First-principles data

We ran PET-OMat-S (machine-learned potential) on a P_Se center (site 3 of 6) in Hf2Se3 (space group Cc) (1 in every 24 substituted) and found that its substitution energy is 0.20 eV.
We ran r2SCAN+rVV10 on a Sn_Al center in Al2B5N7 (space group C2) (1 in every 6 substituted) and found that its substitution energy is 8.41 eV.
When a La_Y center in Sc7Y (space group Fm-3m) (1 in every 4 substituted) is calculated with MACE-MPA-0 (machine-learned potential), the substitution energy is 0.06 eV.
When a Sc_Sn center in ilmenite-type SnCaO3 (1 in every 8 substituted) is calculated with DFT-HSE06 (remark: doubtful: it includes the strain energy of another functional's geometry), the substitution energy is -1.85 eV.
We ran DFT-HSE06 on an O_F center (site 2 of 3) in cryolite-type NiNa3F6 (1 in every 24 substituted) and found that its substitution energy is 3.44 eV.
When an Au_Sn center in L12 SnPt3 (space group Pm-3m) (1 in every 8 substituted) is calculated with vdW-DF2, the substitution energy is 1.19 eV.
When a Bi_Sn center in PtSn3S7Te (space group R3m) (1 in every 6 substituted) is calculated with DFT-PBEsol, the substitution energy is 1.03 eV.
When a Se_O center (site 3 of 4) in VBa2O4 (space group P21/c) (1 in every 16 substituted) is calculated with DFT-PBEsol, the substitution energy is 3.01 eV.
When a Ta_Hf center in Zr2HfS6 (space group R-3) (1 in every 4 substituted) is calculated with r2SCAN+D3(BJ) (remark: doubtful), the substitution energy is 2.26 eV.
When an In_Sn center (site 3 of 3) in Sn7Ru5 (space group I4mm) (1 in every 21 substituted) is calculated with DFT-PBEsol, the substitution energy is 0.38 eV.
We ran DFT-PBEsol on a Mn_Ti center in Nb5Ta2TiC4 (space group P3m1) (1 in every 4 substituted) and found that its substitution energy is 1.21 eV.
We ran rVV10 on a Bi_Te center (site 1 of 3) in Mo2Ta2Se5Te3 (space group P3m1) (1 in every 9 substituted) and found that its substitution energy is 1.12 eV.